DFT results

[PET-OMat-S (machine-learned potential)] ScAgSn2Se4 (No. 1): vt (polycrystal) = 1.683 km/s, Debye characteristic temperature from elastic data = 191.8 K
[N12] Ba2SrPbTe4 (P2/m): vt (polycrystal) = 1.773 km/s, Debye characteristic temperature from elastic data = 173.2 K
[r²SCAN] PdNi5 (No. 189): vt (polycrystal) = 2.728 km/s, Debye characteristic temperature from elastic data = 405.3 K
[SevenNet-0 (machine-learned potential)] Mg2ZnCdO4 (No. 2): vt (polycrystal) = 3.199 km/s, Debye characteristic temperature from elastic data = 482.6 K
[GGA-PBEsol] W2Co3Cu (No. 166), on the lattice of Nb2Co3Cu: vt (polycrystal) = 2.926 km/s, Debye characteristic temperature from elastic data = 418.3 K
[r²SCAN] GaAl4Sb5 (No. 119): vt (polycrystal) = 2.725 km/s, Debye characteristic temperature from elastic data = 291.9 K
[GGA-PBEsol] ScMn2Al4 (No. 139), on the lattice of ScMn2Ga4: vt (polycrystal) = 4.273 km/s, Debye characteristic temperature from elastic data = 580.1 K
[GGA-PBEsol] CuFeBr2I2 (No. 1): vt (polycrystal) = 1.170 km/s, Debye characteristic temperature from elastic data = 122.0 K